r2SCAN-D4//ωB97X-D3(BJ) gives gaseous tBu (name: tert-butyl radical) an IE_ad of 6.78 eV.
ωB97M-V//ωB97X-D3(BJ) gives gaseous CoCl(NH3) (name: amminechlorocobalt) (remark: not checked against measurements) an IE_ad of 7.44 eV.
ωB97M-V//ωB97X-D3(BJ) predicts that gaseous Zn(OCH2CF3) (name: (2,2,2-trifluoroethoxo)zinc) (remark: not checked against measurements) has an adiabatic ionisation potential (AIP) for forming the rearranged cation of 8.29 eV.
B2GP-PLYP-D3(BJ)//ωB97X-D3(BJ) gives gaseous CF3OCHF2 (name: difluoromethyl trifluoromethyl ether) (remark: the ion is at best metastable) an IE_ad of 12.75 eV.
r2SCAN-D4//ωB97X-D3(BJ) gives gaseous Ga(CH2tBu)Cl2 (name: dichloro(neopentyl)gallium) (remark: not checked against measurements) an IE_ad of 9.17 eV, an adiabatic electron affinity of 1.27 eV and an anion VDE of 2.37 eV.
B2GP-PLYP-D3(BJ)//ωB97X-D3(BJ) predicts that gaseous RuBr2(CO) (name: dibromo(carbonyl)ruthenium) (remark: not checked against measurements; a ground state's spin is unsure) has an IE_ad of 8.89 eV.
CCSD(T)//ωB97X-D3(BJ) predicts that gaseous CuI2 (name: copper diiodide) (remark: not checked against measurements; includes a large, rough spin-orbit shift; a ground state's spin is unsure) has an IE_ad of 8.60 eV.
CCSD(T)//ωB97X-D3(BJ) predicts that gaseous SO2H2 (name: dihydridodioxosulfur) (remark: not checked against measurements; the ion is at best metastable) has an IE_ad of 11.82 eV and an anion VDE of 1.51 eV.
CCSD(T)//ωB97X-D3(BJ) gives gaseous GeF2Cl2 (name: dichlorodifluorogermane) (remark: not checked against measurements) an IE_ad of 12.19 eV, a vertical first electron affinity of 0.26 eV, an adiabatic electron affinity of 1.70 eV and an anion VDE of 3.60 eV.
PBE0-D3(BJ)//ωB97X-D3(BJ) gives gaseous Fe(CO)4 (name: tetracarbonyliron) (remark: a ground state's spin is unsure) an IE_ad of 7.29 eV.
B2GP-PLYP-D3(BJ)//ωB97X-D3(BJ) gives gaseous MoO2Cl(NEt2) (name: chloro(diethylamido)dioxomolybdenum) (remark: not checked against measurements; the ion is at best metastable) an IE_ad of 8.81 eV.
PBE0-D3(BJ)//ωB97X-D3(BJ) gives gaseous GaMeBr2 (name: dibromo(methyl)gallium) (remark: not checked against measurements) an IE_ad of 9.64 eV, an adiabatic electron affinity of 1.28 eV and an anion VDE of 2.41 eV.
ωB97M-V//ωB97X-D3(BJ) predicts that gaseous ZnEtBr (name: bromo(ethyl)zinc) (remark: not checked against measurements) has an IE_ad of 9.38 eV, an adiabatic electron affinity of 0.29 eV and an anion VDE of 1.32 eV.
r2SCAN-D4//ωB97X-D3(BJ) gives gaseous WCl5(OH2) (name: aquapentachlorotungsten) (remark: not checked against measurements; a structure keeps a stray imaginary mode) an IE_ad of 7.91 eV.
CCSD(T)//ωB97X-D3(BJ) gives gaseous Ge2H4 (name: digermene) (remark: not checked against measurements) an IE_ad of 8.00 eV, a vertical first electron affinity of 0.52 eV and an adiabatic electron affinity of 1.40 eV.
ωB97M-V//ωB97X-D3(BJ) predicts that gaseous Zn(NEtMe) (name: (ethylmethylamido)zinc) (remark: not checked against measurements; the ion is at best metastable) has an IE_ad of 7.18 eV.
PBE0-D3(BJ)//ωB97X-D3(BJ) gives gaseous CuF(dmap) (name: (1-dimethylamino-2-propoxo)fluorocopper) (remark: not checked against measurements; a ground state's spin is unsure; the ion is at best metastable) an IE_ad of 8.43 eV.
ωB97M-V//ωB97X-D3(BJ) gives gaseous HfPh(OMe)2 (name: dimethoxo(phenyl)hafnium) (remark: not checked against measurements) an adiabatic ionisation potential (AIP) for forming the rearranged cation of 5.61 eV.
r2SCAN-D4//ωB97X-D3(BJ) gives gaseous BF2(NH2) (name: aminodifluoroborane) (remark: not checked against measurements) an IE_ad of 10.76 eV.
ωB97M-V//ωB97X-D3(BJ) predicts that gaseous HOPHO (remark: not checked against measurements) has an IE_ad of 8.22 eV.
r2SCAN-D4//ωB97X-D3(BJ) predicts that gaseous C6H6 (name: benzene) has an IE_ad of 9.02 eV.
CCSD(T)//ωB97X-D3(BJ) gives gaseous Co(CO)(NO)(PH3) (name: carbonyl(nitrosyl)(phosphine)cobalt) (remark: not checked against measurements) an IE_ad of 7.00 eV, a vertical first electron affinity of 0.77 eV, an adiabatic electron affinity of 1.24 eV and an anion VDE of 1.74 eV.
r2SCAN-D4//ωB97X-D3(BJ) gives gaseous AlH(NH2)2 (name: diamidohydridoaluminium) (remark: not checked against measurements) an IE_ad of 8.83 eV.
ωB97M-V//ωB97X-D3(BJ) predicts that gaseous CH2CHCF2CF2 (remark: not checked against measurements) has an IE_ad of 8.24 eV.